First-principles data

Formula; Symmetry; System; Method; Energy relative to the P4/nmm order [meV/atom]
Ca₂TeSe; P4mm; P4mm-type order, 33% pairs of dissimilar atoms; DFT-PBEsol; 5.019